| formula | space group | system | functional | remark | result |
|---|---|---|---|---|---|
| α-quartz silicon(IV) oxide | - | complex of a substitutional F impurity at the O site and a vacant Si site (F_O–Va_Si), charge +1, atom: O with 2 O at 1.42 to 1.49 Å, part of the defect | r2SCAN meta-GGA | - | Bader charge of O (ground state) -0.04 e; change in the Bader charge of O (from the perfect crystal) 1.58 e |
| (1̄11)-oriented monoclinic HfO₂ after surface hydroxylation (2.3 × 10¹⁴ terminal and 2.3 × 10¹⁴ bridging OH groups/cm²) | - | surface O atom (bonded to Hf, and to Hf of the adsorbate; accepting an H bond from O; level with the adsorbate-free surface's top heavy atom) beside the adsorbed product of the step O-Hf(NEtMe)3* → O-HfH(NEtMe)2* + MeN=CHMe (earlier: Hf(NEtMe)4 binds at O-H and loses NEtMe as HNEtMe), coverage 0.76 × 10¹⁴ cm⁻² | r2SCAN on r2SCAN+rVV10 geometries | the product may have lower forms | Bader charge of O (ground state) -1.23 e; Bader charge of O (with the core hole, counting its charge) -0.74 e |
| corundum (aluminum(III) oxide) | - | complex of a substitutional C impurity at the Al site and interstitial O (C_Al–Oᵢ), in the q = +1 charge state | r2SCAN meta-GGA | - | Bader charge of O (one atom 0.7 Å from the defect's centre) -0.55 e; Bader charge of O (one atom 1.7 Å from the defect's centre) -1.43 e; Bader charge of O (mean over 2 atoms 1.8 Å from the defect's centre) -1.40 e; Bader charge of O (one atom 1.9 Å from the defect's centre) -0.94 e; Bader charge of O (one atom 2.4 Å from the defect's centre) -1.58 e; Bader charge of O (one atom 2.5 Å from the defect's centre) -1.64 e |
| indium gallium zinc oxide | No. 10 | complex of a substitutional Mg impurity at the Zn site and a substitutional Sn impurity at the In site (Mg_Zn–Sn_In), Ga and Zn ordered in rows, charge +1, on the In site with 6 O at 2.17 to 2.23 Å, atom: O with 1 Mg at 2.03 Å, 1 Sn at 2.08 Å and 2 In at 2.21 to 2.22 Å, 2.0 Å from the defect | r2SCAN meta-GGA | - | Bader charge of O (ground state) -1.34 e; change in the Bader charge of O (from the perfect crystal) -0.06 e |
| m-zirconium(IV) oxide | - | C interstitial defect (Cᵢ), charge +2, atom: O with 1 C at 1.31 Å and 3 Zr at 2.27 to 2.50 Å, 1.3 Å from the defect | r2SCAN meta-GGA | - | Bader charge of O (ground state) -1.31 e; change in the Bader charge of O (from the perfect crystal) -0.01 e |